Crystal  Symmetry  System  Functional  Remark  Result
Ta2Nb4As3P3  Cm, monoclinic  O substituting for P (next to 5 Nb and 1 Ta), 1 in 9  GGA-PBEsol  -  DOS near E_F (about ±0.4 eV) 0.271 states/eV per atom
CrIr3  Pm-3m, cubic  As substituting for Cr, 1 in 8  GGA-PBEsol  -  DOS near E_F (about ±0.4 eV) 0.752 states/eV per atom; spin polarization near E_F 28.24 %; total spin magnetic moment of the cell 7.489 μ_B; largest on-site spin moment 1.666 μ_B
Ca3Cu4Ga4  I-42m  In substituting for Ga, 1 in 12  HSE  -  DOS near E_F (about ±0.4 eV) 0.381 states/eV per atom
Au13Ag3  Amm2, orthorhombic  Cu substituting for Ag (next to 2 Ag and 10 Au), 1 in 6  optB88-vdW  doubtful  DOS near E_F (about ±0.4 eV) 0.270 states/eV per atom
CaPtGa  P-6m2, hexagonal  neutral Pt-on-Ga antisite defect, 36-atom cell  optB86b-vdW  -  DOS near E_F (about ±0.4 eV) 0.529 states/eV per atom
CaAg2Zn2  I4/mmm  neutral Ca vacancy, 25-atom cell  LDA  -  DOS near E_F (about ±0.4 eV) 0.431 states/eV per atom
ordered Sn0.4Ge0.6  Cm, monoclinic  -  SOGGA  -  DOS near E_F (about ±0.4 eV) 0.076 states/eV per atom
Mn3Pt  Pm-3m, cubic  Ru substituting for Mn, 8.33% Ru  r²SCAN  doubtful  DOS near E_F (about ±0.4 eV) 0.941 states/eV per atom; spin polarization near E_F 12.15 %; largest on-site spin moment 3.370 μ_B
YAl6  P4/nbm, tetragonal  neutral Y-on-Al antisite defect (5-fold site), 28-atom cell  r²SCAN  -  DOS near E_F (about ±0.4 eV) 0.364 states/eV per atom
TiV5W2  I4/mmm, tetragonal  -  TM  -  DOS near E_F (about ±0.4 eV) 1.404 states/eV per atom
Ti3MoRu2  P4/mmm, tetragonal  Ag substituting for Ru, 1 in 8  r2SCAN+rVV10  -  DOS near E_F (about ±0.4 eV) 0.652 states/eV per atom
La3PdAl3Si2  P31m, trigonal  neutral Si-on-Al antisite defect, 27-atom cell  GGA-PBEsol  -  DOS near E_F (about ±0.4 eV) 0.465 states/eV per atom
anti-ThCr2Si2-type La2BiO2  -  B substituting for O, 10% B  r2SCAN+SOC  -  DOS near E_F (about ±0.4 eV) 0.234 states/eV per atom
ordered ScSe0.2S0.8  R-3m, rhombohedral  Br substituting for Se, 1 in 4  BEEF-vdW  -  DOS near E_F (about ±0.4 eV) 0.572 states/eV per atom
Sc4RuInGa2  R-3m  -  HSE  -  DOS near E_F (about ±0.4 eV) 0.306 states/eV per atom
CaIrGaAl  R3m, rhombohedral  neutral vacancy on the Al sublattice, 52-atom cell  mTASK  -  DOS near E_F (about ±0.4 eV) 0.341 states/eV per atom
Zr3Nb3C2N4  P4mm, tetragonal  -  r²SCAN  -  DOS near E_F (about ±0.4 eV) 0.345 states/eV per atom
ZrNbSi  Pnma  -  GGA-PBEsol  -  DOS near E_F (about ±0.4 eV) 0.592 states/eV per atom
Zr2V3Al  R-3m, rhombohedral  Mo substituting for Zr, 25% Mo  r2SCAN+SOC  -  DOS near E_F (about ±0.4 eV) 1.268 states/eV per atom
Bi2O2Te  I4/mmm  Li substituting for Bi, 1 in 10  SOGGA  -  DOS near E_F (about ±0.4 eV) 0.223 states/eV per atom
TiMoC  R3m, rhombohedral  N substituting for C (site 2 of 2), 1 in 8  MS-PBEl  -  DOS near E_F (about ±0.4 eV) 0.683 states/eV per atom
PdAl3  P2_1/m, monoclinic  Cd substituting for Al (3-fold site), 3.33% Cd  HSE  -  DOS near E_F (about ±0.4 eV) 0.216 states/eV per atom
Ti3Ta2NbRu6  I4/mmm, tetragonal  neutral Ta-on-Ti antisite defect (site 1 of 2), 24-atom cell  HSE  -  DOS near E_F (about ±0.4 eV) 0.812 states/eV per atom
CaPtP  P-6m2  Ag substituting for Pt, 12.5% Ag  r²SCAN  -  DOS near E_F (about ±0.4 eV) 0.360 states/eV per atom